{"formula": "Mg2Mo3O8", "sg": "P6_3mc", "case": "negative charge carriers (e⁻)", "xc": "HSE06 with spin–orbit coupling", "remark": "The electrons are so heavy that they may hop rather than move in bands, which the calculation assumes", "Seebeck coefficient at 600 K (doping 1e+18 per cm³) [μV/K]": -827, "Seebeck coefficient at 600 K (doping 1e+19 per cm³) [μV/K]": -628, "Seebeck coefficient at 600 K (doping 1e+20 per cm³) [μV/K]": -430, "Seebeck coefficient at 600 K (doping 1e+21 per cm³) [μV/K]": -228}